{"formula": "LiHgBi", "sg": "Cmcm, no. 63", "xc": "rev-vdW-DF2", "density of states within about 0.2 eV of the Fermi level [states/eV per atom]": 0.444}
{"formula": "AgInS2 (silver indium sulfide)", "sg": "R-3m, no. 166", "case": "under an applied pressure of 16 GPa", "xc": "vdW-DF2", "density of states within about 0.2 eV of the Fermi level [states/eV per atom]": 0.169, "mean Fermi velocity [10⁵ m/s]": 3.156}
{"formula": "ZrSnS2Te2", "sg": "P-3m1, no. 164", "xc": "r2SCAN+rVV10", "remark": "doubtful", "density of states within about 0.2 eV of the Fermi level [states/eV per atom]": 0.287}
{"formula": "CaPtGa6", "sg": "P4/mmm, no. 123", "xc": "TPSS", "density of states within about 0.2 eV of the Fermi level [states/eV per atom]": 0.279}
{"formula": "Fe2CoPt2Ni3", "sg": "Pmmm, no. 47", "case": "under an applied pressure of 16 GPa", "xc": "PBEsol", "density of states within about 0.2 eV of the Fermi level [states/eV per atom]": 0.706, "spin polarisation near the Fermi level [%]": -38.70, "largest spin moment on one atom [μB]": 2.828}
{"formula": "ordered ScSe0.2S0.8", "sg": "Immm, no. 71", "case": "-0.5% strain applied along the [100] axis", "xc": "r2SCAN", "density of states within about 0.2 eV of the Fermi level [states/eV per atom]": 0.545, "energy relative to the unstrained cell [meV/atom]": 0.177, "uniaxial stress, positive in tension [GPa]": -0.571}
{"formula": "Hf5Mn4Cu", "sg": "P4/mmm, no. 123", "xc": "LDA", "density of states within about 0.2 eV of the Fermi level [states/eV per atom]": 1.105, "spin polarisation near the Fermi level [%]": -18.72, "shear modulus (Hill average) [GPa]": 53.73, "Young's modulus (Hill average) [GPa]": 146.1, "elastic constant C11 [GPa]": 295.9, "elastic constant C12 [GPa]": 105.8}
{"formula": "Nb3B4", "sg": "Immm, no. 71", "case": "-1% (100) biaxial strain", "xc": "HSE06", "density of states within about 0.2 eV of the Fermi level [states/eV per atom]": 0.243, "energy relative to the unstrained cell [meV/atom]": 4.309, "mean in-plane stress, positive in tension [GPa]": -6.733}
{"formula": "ZrNb2WC4", "sg": "R3m, no. 160", "xc": "r2SCAN+rVV10", "density of states within about 0.2 eV of the Fermi level [states/eV per atom]": 0.311}
{"formula": "La3HgO", "sg": "Pm-3m, no. 221", "xc": "r2SCAN", "density of states within about 0.2 eV of the Fermi level [states/eV per atom]": 0.658}
{"formula": "C40 titanium disilicide", "case": "ε_biax = +2% in the (10-10) plane, all other strains zero", "xc": "PBEsol", "density of states within about 0.2 eV of the Fermi level [states/eV per atom]": 0.415, "energy relative to the unstrained cell [meV/atom]": 13.32, "mean in-plane stress, positive in tension [GPa]": 7.646}
{"formula": "Ti3Sn", "sg": "Pm-3m, no. 221", "case": "constrained to the Sc3Sn lattice", "xc": "PBEsol", "density of states within about 0.2 eV of the Fermi level [states/eV per atom]": 1.834, "mean Fermi velocity [10⁵ m/s]": 1.598, "largest spin moment on one atom [μB]": 0.000}
{"formula": "La3PdNi2", "sg": "P4/mmm, no. 123", "xc": "r2SCAN+rVV10", "density of states within about 0.2 eV of the Fermi level [states/eV per atom]": 0.807}
{"formula": "Mg2Pt4B", "sg": "Cmmm, no. 65", "case": "-1% (001) biaxial strain", "xc": "HSE03", "remark": "doubtful: differences from other cells or methods may come from unequal k-meshes, smearings or other settings", "density of states within about 0.2 eV of the Fermi level [states/eV per atom]": 0.233}
{"formula": "URuSb2", "sg": "P4/nmm", "xc": "r2SCAN", "density of states within about 0.2 eV of the Fermi level [states/eV per atom]": 0.659, "spin polarisation near the Fermi level [%]": 34.79, "largest spin moment on one atom [μB]": 2.301}
{"formula": "CdSnSSe", "sg": "Pmm2, no. 25", "case": "under an applied pressure of 4 GPa", "xc": "r2SCAN", "density of states within about 0.2 eV of the Fermi level [states/eV per atom]": 0.208}
{"formula": "tetragonal SrCuO2", "case": "-2.4% (100) biaxial strain", "xc": "HSE06", "density of states within about 0.2 eV of the Fermi level [states/eV per atom]": 0.141, "energy relative to the unstrained cell [meV/atom]": 9.119, "mean in-plane stress, positive in tension [GPa]": -5.038}
{"formula": "Ir3Co4", "sg": "Immm, no. 71", "case": "under an applied pressure of 3 GPa", "xc": "BEEF-vdW", "density of states within about 0.2 eV of the Fermi level [states/eV per atom]": 1.382, "spin polarisation near the Fermi level [%]": -11.41, "largest spin moment on one atom [μB]": 1.436}
{"formula": "ZnTi4In5", "sg": "P4/mmm, no. 123", "xc": "LDA", "density of states within about 0.2 eV of the Fermi level [states/eV per atom]": 0.861}
{"formula": "Co5Pd4", "sg": "I4/mmm, no. 139", "xc": "MS-B86bl", "density of states within about 0.2 eV of the Fermi level [states/eV per atom]": 0.822, "spin polarisation near the Fermi level [%]": -66.53, "largest spin moment on one atom [μB]": 2.064}
{"formula": "Co4Pd4Ni", "sg": "I4/mmm", "xc": "PBEsol", "density of states within about 0.2 eV of the Fermi level [states/eV per atom]": 0.890, "spin polarisation near the Fermi level [%]": -62.96, "largest spin moment on one atom [μB]": 1.923}
{"formula": "RuCuAl4", "sg": "C2/m, no. 12", "xc": "r2SCAN+rVV10", "density of states within about 0.2 eV of the Fermi level [states/eV per atom]": 0.204}
{"formula": "TiNi6Ga", "sg": "P4/mmm", "xc": "HSE06", "density of states within about 0.2 eV of the Fermi level [states/eV per atom]": 0.480}
{"formula": "URhAl", "sg": "P-62m, no. 189", "case": "+1.5% strain applied along the [0001] axis", "xc": "HISS", "density of states within about 0.2 eV of the Fermi level [states/eV per atom]": 0.433, "spin polarisation near the Fermi level [%]": 7.25, "largest spin moment on one atom [μB]": 1.978, "measured": "unstrained URhAl (ZrNiAl type, P-62m): ordered moment = 0.94 μB (for U, polarized neutron diffraction)"}
{"formula": "Mn5Al2", "sg": "R-3m, no. 166", "xc": "PBEsol", "remark": "doubtful", "density of states within about 0.2 eV of the Fermi level [states/eV per atom]": 0.949, "spin polarisation near the Fermi level [%]": 38.82, "largest spin moment on one atom [μB]": 2.222}
{"formula": "MnCoSn", "sg": "I4mm, no. 107", "xc": "PBEsol", "density of states within about 0.2 eV of the Fermi level [states/eV per atom]": 1.022, "mean Fermi velocity [10⁵ m/s]": 2.672, "spin polarisation near the Fermi level [%]": -51.11, "largest spin moment on one atom [μB]": 3.135}
{"formula": "Sc4RuRh", "sg": "I422, no. 97", "case": "under an applied pressure of 4 GPa", "xc": "HSE06", "density of states within about 0.2 eV of the Fermi level [states/eV per atom]": 0.710, "shear modulus (Hill average) [GPa]": 25.55, "Young's modulus (Hill average) [GPa]": 71.39, "elastic constant C11 [GPa]": 180.0, "elastic constant C12 [GPa]": 111.8, "elastic constant C13 [GPa]": 59.01}
{"formula": "V3Co7", "sg": "C2/m", "case": "-0.5% biaxial strain in the (100) plane", "xc": "SCAN+rVV10", "density of states within about 0.2 eV of the Fermi level [states/eV per atom]": 0.821}
{"formula": "Y2Pt2In", "sg": "P4/mbm, no. 127", "xc": "optB88-vdW", "remark": "doubtful", "density of states within about 0.2 eV of the Fermi level [states/eV per atom]": 0.541}
{"formula": "PbHgSTe", "sg": "I-4m2, no. 119", "xc": "r2SCAN+rVV10", "density of states within about 0.2 eV of the Fermi level [states/eV per atom]": 0.265}
{"formula": "Hf2VIn", "sg": "P4/mmm", "case": "+1% biaxial strain in the (001) plane", "xc": "optB88-vdW", "density of states within about 0.2 eV of the Fermi level [states/eV per atom]": 1.113, "mean Fermi velocity [10⁵ m/s]": 2.699}
{"formula": "rocksalt niobium carbide", "case": "shear strain of +2.25% between the [110] and [001] directions", "xc": "r2SCAN", "remark": "doubtful: the differences between the cells may be largely numerical noise or rounding", "density of states within about 0.2 eV of the Fermi level [states/eV per atom]": 0.353, "mean Fermi velocity [10⁵ m/s]": 8.354}